First-principles data

compound; system; theory; remark; result
a-Si3N4 (NH2 areal density = 4.3 nm⁻², NH areal density = 4.3 nm⁻²); etch step (*N)2(*NH)Si(NH2) + HF(g) + NH3(g) → (*N)2SiF(NH2)···*NH2 + NH3(g) (HF adding across the Si-N back bond (to *NH), with NH3 as the proton's relay), reacting Si with initial Si–N 1.71, 1.71, 1.81, 1.85 Å, 1.16 nm² supercell; rev-vdW-DF2//r2SCAN+rVV10; "not checked against measurements; a proton is already shared or passed in the adsorbed state; one patch of a glass that a learned potential made; one site of one small amorphous model; the surface is metastable, as it has a lower form"; total adsorption energy of the two co-adsorbed reactants (negative for exothermic adsorption) -1.54 eV
Si(111), with one OH on each top Si atom; etch step (*Si)3Si(OH) + HF(g) + H2O(g) → (*Si)3SiF + H2O(g) + H2O(g) (HF replacing OH, with H2O as the proton's relay), 1.15 nm² cell; HSE06-D3(BJ)//r2SCAN+rVV10 with a ωB97M-V cluster correction; not checked against measurements; "total adsorption energy of the two co-adsorbed reactants (negative for exothermic adsorption) -1.52 eV; energy of reaction for infinitely separated reactants and products -0.30 eV; relative energy of the adsorbed product state (separated reactants = 0) -1.40 eV; energy required to desorb both gaseous products 1.10 eV"
α-cristobalite SiO2(101) with 4.9 NH2 per nm²; etch step (*O)3Si(NH2) + HF(g) + HF(g) → (*O)2SiF(NH2) + *OH + HF(g) (HF breaking the Si-O back bond, with a second HF as the proton's relay), 1.63 nm² cell; r2SCAN+rVV10; "not checked against measurements; the surface is metastable, as it has a lower form"; "total adsorption energy of the two co-adsorbed reactants (negative for exothermic adsorption) -1.53 eV; energy of reaction for infinitely separated reactants and products 0.34 eV; reaction energy from separated reactants to separated products at the most favorable site found -0.57 eV; relative energy of the adsorbed product state (separated reactants = 0) -0.31 eV"
H-Ge(111) surface with each top Ge atom singly terminated; etch step (*Ge)GeH2F + HF(g) + H2O(g) → *GeH + GeH2F2(g) + H2O(g) (HF breaking the last Ge-Ge back bond, with H2O as the proton's relay), computational cell spanning 1.25 nm² in the surface plane; rev-vdW-DF2//r2SCAN+rVV10; not checked against measurements; "total adsorption energy of the two co-adsorbed reactants (negative for exothermic adsorption) -0.92 eV; energy of reaction for infinitely separated reactants and products 0.01 eV; relative energy of the adsorbed product state (separated reactants = 0) -0.44 eV; energy required to desorb both gaseous products 0.45 eV"
hydroxylated monoclinic ZrO2(001) (7.5 nm⁻² bridging OH); etch step *Zr + *OH + HF(g) + HF(g) → *Zr-F + HF(g) + H2O(g) (HF turning OH into H2O, with a second HF as the proton's relay), computational cell spanning 1.07 nm² in the surface plane; RPBE//r2SCAN+rVV10; not checked against measurements; "total adsorption energy of the two co-adsorbed reactants (negative for exothermic adsorption) -0.56 eV; energy of reaction for infinitely separated reactants and products -0.29 eV; reaction energy from separated reactants to separated products at the most favorable site found -0.59 eV; relative energy of the adsorbed product state (separated reactants = 0) -1.03 eV"